r²SCAN+rVV10 predicts that Tl2HgSnTe4 (I-42m) has a magnetic moment per atom of 0.00 μB/atom. r²SCAN+rVV10 predicts that Ag<sub>3</sub>SbSe<sub>2</sub>S<sub>2</sub> (C2) has a magnetic moment per atom of 0.00 μB/atom. DFT-HSE06 gives Pb2TiO(AsO4)2 (C2/c) a magnetic moment per atom of 0.00 μB/atom. DFT-r2SCAN gives Cu2In3 (P-3m1) a magnetic moment per atom of 0.00 μB/atom. DFT-r2SCAN gives B20 rhodium silicide (P2<sub>1</sub>3) a magnetic moment per atom of 0.00 μB/atom. rev-vdW-DF2 gives Pt<sub>2</sub>PbTe<sub>3</sub> (P-3m1) a magnetic moment per atom of 0.00 μB/atom. DFT-HSE06 predicts that U<sub>3</sub>CeO<sub>8</sub> (Cmmm) (remark: the magnetic order is undecided) has a magnetic moment per atom of 0.50 μB/atom. DFT-r2SCAN gives Ti2Sn3O10 (P21) a magnetic moment per atom of 0.00 μB/atom. r²SCAN+rVV10 predicts that Nb<sub>3</sub>Rb<sub>2</sub>Cl<sub>9</sub> (C2/m) has a magnetic moment per atom of 0.00 μB/atom. DFT-r2SCAN predicts that Ir<sub>7</sub>Ru<sub>3</sub> (C2/m) has a magnetic moment per atom of 0.00 μB/atom. r²SCAN+U predicts that double perovskite strontium copper tellurate has a magnetic moment per atom of 0.00 μB/atom. DFT-r2SCAN predicts that In<sub>7</sub>Ba<sub>2</sub>Ge (P-4m2) has a magnetic moment per atom of 0.00 μB/atom. r²SCAN+U gives CrTlO<sub>3</sub> (Pnma) a magnetic moment per atom of 0.00 μB/atom. DFT-r2SCAN gives ZrNb5C6 (C2/m) a magnetic moment per atom of 0.00 μB/atom. DFT-r2SCAN predicts that Sn<sub>2</sub>Ru (I4/mcm) has a magnetic moment per atom of 0.00 μB/atom. DFT-r2SCAN predicts that In<sub>5</sub>Ac (P4/mmm) has a magnetic moment per atom of 0.00 μB/atom. DFT-r2SCAN gives NdZnIn (P63/mmc) (remark: 4f moments left out) a magnetic moment per atom of 0.00 μB/atom. r²SCAN+rVV10 gives ordered GeTe<sub>0.25</sub>Se<sub>0.75</sub> (R3m) a magnetic moment per atom of 0.00 μB/atom. DFT-r2SCAN gives NaMnAs (P4/nmm) a magnetic moment per atom of 0.00 μB/atom. DFT-HSE06 predicts that BiLuS<sub>3</sub> (R3c) has a magnetic moment per atom of 0.00 μB/atom. DFT-r2SCAN predicts that Ga<sub>3</sub>Pd<sub>4</sub>Sm<sub>2</sub> (C2/m) (remark: 4f moments left out) has a magnetic moment per atom of 0.00 μB/atom. DFT-r2SCAN gives ordered Zr<sub>0.25</sub>Ti<sub>0.75</sub> (P6<sub>3</sub>/mmc) a magnetic moment per atom of 0.00 μB/atom. HSE06+D3 predicts that ZrCuTlS<sub>3</sub> (Cmcm) has a magnetic moment per atom of 0.00 μB/atom. r²SCAN+rVV10 predicts that Ag2TeI4 (C2/m) has a magnetic moment per atom of 0.00 μB/atom.